Simulation summary

Task: estimate the AM05 result for the (0001) facet of corundum-type V₂O₃ (7.2 Å thick).
Answer: magnetization M 0.63 μB/atom